Sr3Cd2P4 (C2/m), Si substituting for P (8-fold site), 1 in 16 by r²SCAN (remark: doubtful: the moment doesn't fit the electron count, so bands are partly filled on this k-mesh) -> net spin magnetization integrated over the cell 0.556 Bohr magnetons, largest local spin magnetic moment μ_spin 0.107 Bohr magnetons